Calculated properties

| formula | symmetry | system | theory | remark | result |
|---|---|---|---|---|---|
| O_N in the TiN(001)/a-Al2O3/TiN(001) stack with 5.2 excess O per nm² | - | depth in electrode 4.3 Å (from interface 1), coordination 6 Ti, sheet density 8.6×10¹³ cm⁻² | DFT-HSE06 | one site in one model | Bader charge of the O atom -1.50 e |
| O replacing N in the TaN(001)/m-HfO2(001)/TaN(001) MIM stack | - | depth in electrode 4.3 Å (from interface 1), coordination 6 Ta, sheet density 7.5×10¹³ cm⁻² | DFT-r2SCAN | one site in one model; unstable Bader basins | Bader charge of the O atom -1.42 e |
| O interstitial in an Pt(111)-electroded amorphous Al2O3 stack | - | interface 1, 3.9 Å on the electrode side, density per area 9.9×10¹³ cm⁻² | DFT-PBEsol | one site in one model | Bader charge of the O atom -0.75 e |
| FeSi-type RuSi | P2_13 | interstitial O atom | DFT-r2SCAN | - | Bader charge of the O atom (defect charge 0) -1.53 e |
| 3C-SiC | - | O-for-C substitution | DFT-r2SCAN | - | Bader charge of the O atom (defect charge +2) -1.69 e; Bader charge of the O atom (defect charge +1) -1.70 e |
| 1T-HfS2 | - | O-for-S substitution | r2SCAN+rVV10 | - | Bader charge of the O atom (defect charge 0) -1.33 e |
| clean GaN(10-10) surface under −3.0% in-plane strain | - | neutral O atom on N's site, cell cross-section 1.24 nm² parallel to the surface | r2SCAN+rVV10 | includes a rearrangement of the surface; the reference has a trapped carrier, so it depends on that one's depth | Bader charge of the O atom (in the second atomic layer) -1.35 e |
| zinc blende Ge0.5Si0.5 | - | interstitial O atom | DFT-r2SCAN | - | Bader charge of the O atom (defect charge 0) -1.51 e |